Simulation summary

[SOGGA11] K3Ag3SbAs [#160], 6 GPa: median photon energy of the optical transitions = 2.775 eV
[M06-HF] ScAl3N4 [#38], chemically ordered, C2: median photon energy of the optical transitions = 14.66 eV
[r2SCAN+D3(BJ)] SeOCl2 [#11], 1 GPa: median photon energy of the optical transitions = 6.016 eV
[r2SCAN+rVV10] Pb4GeS5 [#79], -2.4% equibiaxial strain in (001): median photon energy of the optical transitions = 3.079 eV, elastic strain energy = 15.24 meV atom⁻¹, ⟨σ_∥⟩ (tension positive) = -4.260 GPa
[DFT-PBEsol] NaSeO4 [#2]: median photon energy of the optical transitions = 8.701 eV
[mTASK] silver pyrosilicate (Ag6Si2O7) [#13], +3% [010] uniaxial strain: median photon energy of the optical transitions = 7.411 eV
[DFT-r2SCAN] SnCdSSe [#10], -1.6% equibiaxial strain in (001): median photon energy of the optical transitions = 3.172 eV, elastic strain energy = 3.883 meV atom⁻¹, ⟨σ_∥⟩ (tension positive) = -1.556 GPa
[DFT-PBEsol] Pb2ZnGe2O7 [#113], 6 GPa: median photon energy of the optical transitions = 7.066 eV
[HSE06+BSE] NaScTe2 [#166]: median photon energy of the optical transitions = 3.758 eV
[mBJ] magnesium boron nitride (Mg3BN3) [#123], -1% equibiaxial strain in (001): median photon energy of the optical transitions = 9.022 eV
[DFT-r2SCAN] Y5AgSe8 [#82], strained +3.38% in shear between [001] and [100]: median photon energy of the optical transitions = 4.668 eV, elastic strain energy = 2.177 meV atom⁻¹, shear stress component = 0.857 GPa
[MN15-L] 2H-YCuO2, -4.5% equibiaxial strain in (0001): median photon energy of the optical transitions = 6.845 eV
[HSE06+BSE] Zn2Cd2SeTe3 [#38]: median photon energy of the optical transitions = 4.119 eV
[DFT-PBEsol] MgCdTe2 [#38], +3% [010] uniaxial strain: median photon energy of the optical transitions = 4.389 eV, elastic strain energy = 2.022 meV atom⁻¹, uniaxial stress (tension positive) = 0.679 GPa
[DFT-PBEsol] CdSnBe2Te4 [#5]: median photon energy of the optical transitions = 2.977 eV
[rev-vdW-DF2] mercury(II) cyanamide (HgCN2) [#14], -1.5% equibiaxial strain in (001): median photon energy of the optical transitions = 5.866 eV, elastic strain energy = 1.784 meV atom⁻¹, ⟨σ_∥⟩ (tension positive) = -1.155 GPa
[TASK] AgGaSO [#7], ordered P1 structure with 50% unlike-atom pairs: median photon energy of the optical transitions = 7.644 eV
[DFT-r2SCAN] hafnium germanate (HfGeO4) [#65], ε_biax = -3.6% in the (100) plane, all other strains zero: median photon energy of the optical transitions = 11.14 eV, elastic strain energy = 60.90 meV atom⁻¹, ⟨σ_∥⟩ (tension positive) = -26.76 GPa
[r2SCAN-L] SrW2S6 [#12]: median photon energy of the optical transitions = 2.951 eV
[DFT-r2SCAN] BaCaMo2O8 [#82]: median photon energy of the optical transitions = 8.127 eV
[DFT-PBEsol] K2Li4SbAs [#25], +1.5% equibiaxial strain in (001): median photon energy of the optical transitions = 3.348 eV, elastic strain energy = 1.520 meV atom⁻¹, ⟨σ_∥⟩ (tension positive) = 0.702 GPa
[mBEEF] CaSbO3 [#148]: median photon energy of the optical transitions = 6.218 eV
[DFT-r2SCAN] Au2InAlSSe3 [#1]: median photon energy of the optical transitions = 5.083 eV
[DFT-r2SCAN] MgTiN2 [#141]: median photon energy of the optical transitions = 3.894 eV